First-principles data

| compound | case | method | remark | result |
|---|---|---|---|---|
| aq. H₂O₂ oxidation of Ga(OH)₂(H₂O)-AsH₂ (Ga-As bond, GaAs cluster model) | 2 further explicit waters, etchant at 1 mol/L, a second alternative to the lowest path found, multistep oxidation | LC-ωPBE-D3(BJ)/SMD//B3LYP-D4 | this method missed its lab check; the metal has fewer neighbors than in many solids, so may react far more easily than its film; the metal may hold too few waters; ωB97M-V's barriers on metals are below measured ones | Δ‡G at 25 °C (greatest increase from the reactants or any preceding local minimum) 140.9 kJ mol⁻¹ |
| Ge–Si oxidation by ClO⁻(aq) in SiGe modeled as the Ge(SiH₃)₂(OH)-SiH₃ cluster | 3 extra explicit H2O, [etchant] = 1 M, multistep oxidation pathway | ωB97M-V/SMD//B3LYP-D4 | this method missed its lab check; only the oxidant's O transfer was searched, and its Cl transfer may be much faster; ωB97M-V's barriers for Ge and SiGe are far above those from measured etch rates | Δ‡G at 25 °C (greatest increase from the reactants or any preceding local minimum) 38.8 kJ mol⁻¹; base-10 logarithm of the per-bond Eyring rate in s⁻¹ at 25 °C and an etchant concentration of 1 mol L⁻¹ 6.0; Eyring log(k2/M⁻¹ s⁻¹) per bond at 25 °C and infinite dilution 6.0 |
| aq. H₂SO₅ oxidation of Si(GeH₃)₂(OH)-GeH₃ (Si-Ge bond, SiGe cluster model) | 3 extra explicit H2O, preassociated etchant at 1 mol/L, multistep oxidation | ωB97M-V/C-PCM//B3LYP-D4 | this method missed its lab check; ωB97M-V's barriers for Ge and SiGe are far above those from measured etch rates | Δ‡G at 25 °C (greatest increase from the reactants or any preceding local minimum) 84.9 kJ mol⁻¹; common logarithm of the transition-state theory (TST) rate per bond per second with 1 molar pre-associated etchant at 25 °C -2.1 |
| wet-chemical step in which aqueous OH⁻ breaks the Si-Cl bond on post-halogen-etch silicon (modeled as the cluster Si(SiH₃)₃-Cl) | reactants plus 3 explicit H2O, etchant conc. 1 M, direct non-adduct route | ωB97M-V/C-PCM//B3LYP-D4 | this method missed its lab check | Δ‡G at 25 °C (greatest increase from the reactants or any preceding local minimum) 34.3 kJ mol⁻¹; base-10 logarithm of the per-bond Eyring rate in s⁻¹ at 25 °C and an etchant concentration of 1 mol L⁻¹ 6.8 |
| Si–C bond cleavage in the SiC or SiCO cluster model Si(OH)₃-CH₂Si(OH)₃ by F⁻ in aqueous solution | 3 additional explicit H₂O, etchant at 1 mol L⁻¹, associative reaction path | ωB97M-V/C-PCM//B3LYP-D4 | this method missed its lab check | Δ‡G at 25 °C (greatest increase from the reactants or any preceding local minimum) 115.9 kJ mol⁻¹; base-10 logarithm of the per-bond Eyring rate in s⁻¹ at 25 °C and an etchant concentration of 1 mol L⁻¹ -7.5 |
| aqueous oxidation of the SiF-Si back bond at a corner site of an H-capped Si10 cluster modelling silicon (111), by H₂O₂ with NH₃ | 3 extra explicit H2O, preassociated etchant at 1 mol/L, multistep oxidation | r2SCAN-D4/SMD//B3LYP-D4 | this method missed its lab check | Δ‡G at 25 °C (greatest increase from the reactants or any preceding local minimum) 34.3 kJ mol⁻¹; common logarithm of the transition-state theory (TST) rate per bond per second with 1 molar pre-associated etchant at 25 °C 6.8 |
| aqueous cleavage of the Hf-O bond of Hf(OH)3-OY(OH)2(H2O) (a cluster model of doped or mixed HfO2) by water | hydrolysis pathway, in pure water, 3 extra water molecules treated explicitly | LC-ωPBE-D3(BJ)/SMD//B3LYP-D4 | this method missed its lab check; the metal has fewer neighbors than in many solids, so may react far more easily than its film; the metal may hold too few waters; ωB97M-V's barriers on metals are below measured ones; forms with a further bridge, which can be much lower, were left out | Δ‡G at 25 °C (greatest increase from the reactants or any preceding local minimum) 46.5 kJ mol⁻¹; base-10 logarithm of the per-bond Eyring rate (s⁻¹) in neat water at 25 °C 4.7 |
| oxidative attack by peroxyacetic acid on the Si–H bond of SiH(OH)₂-H in aqueous medium | 3 additional explicit waters, etchant concentration 1 mol L⁻¹, via a stepwise oxidation mechanism, not the lowest route located | ωB97M-V/SMD//B3LYP-D4 | this method missed its lab check | Δ‡G at 25 °C (greatest increase from the reactants or any preceding local minimum) 102.8 kJ mol⁻¹ |
| the aqueous cleavage of the Ge-Ge bond of Ge(GeH3)3-GeH3 (a cluster model of germanium) by acid hydrolysis with H3O⁺ | 3 further explicit waters, etchant at 1 mol/L, direct path with no adduct | ωB97M-V/SMD//B3LYP-D4 | this method missed its lab check; ωB97M-V's barriers for Ge and SiGe are far above those from measured etch rates | Δ‡G at 25 °C (greatest increase from the reactants or any preceding local minimum) 193.5 kJ mol⁻¹; base-10 logarithm of the per-bond Eyring rate in s⁻¹ at 25 °C and an etchant concentration of 1 mol L⁻¹ -21.1; Eyring log(k2/M⁻¹ s⁻¹) per bond at 25 °C and infinite dilution -21.1 |
| hydrolytic cleavage of the silicon–oxygen bond of the SiO₂ model compound Si(OSiH₃)₃-OH facilitated by aqueous HF | microsolvated by 3 extra waters, 1 mol/L etchant, associative route, not the most favorable path found | r2SCAN-D4/SMD//B3LYP-D4 | this method missed its lab check | Δ‡G at 25 °C (greatest increase from the reactants or any preceding local minimum) 71.9 kJ mol⁻¹ |
| the aqueous cleavage of the Al-N bond of Al(NH2)2(NH3)-NHAl(NH2)2(NH3) (a cluster model of AlN) by acid hydrolysis with H3O⁺ | 3 further explicit waters, etchant at 1 mol/L, hydrolysis | ωB97M-V/SMD//B3LYP-D4 | this method missed its lab check; the metal has fewer neighbors than in many solids, so may react far more easily than its film; the metal may hold too few waters; ωB97M-V's barriers on metals are below measured ones; forms with a further bridge, which can be much lower, were left out | Δ‡G at 25 °C (greatest increase from the reactants or any preceding local minimum) 53.8 kJ mol⁻¹; base-10 logarithm of the per-bond Eyring rate in s⁻¹ at 25 °C and an etchant concentration of 1 mol L⁻¹ 3.4 |
| aqueous F⁻ attack on the Si-H bond of Si(SiH₃)₂(OH)-H, a cluster model of silicon, in the presence of NH₄⁺ | explicit solvation by 3 extra waters, 1 molar etchant in preassociated form, associative channel | ωB97M-V/C-PCM//B3LYP-D4 | this method missed its lab check | Δ‡G at 25 °C (greatest increase from the reactants or any preceding local minimum) 66.6 kJ mol⁻¹; common logarithm of the transition-state theory (TST) rate per bond per second with 1 molar pre-associated etchant at 25 °C 1.1 |